Simulation summary

(100) HgGeSe surface (P2₁/m) by r2SCAN+rVV10 → γ_surf 0.37 J/m2
Hg2PoTe (Pbam), (100) surface by r2SCAN+rVV10 → γ_surf 0.22 J/m2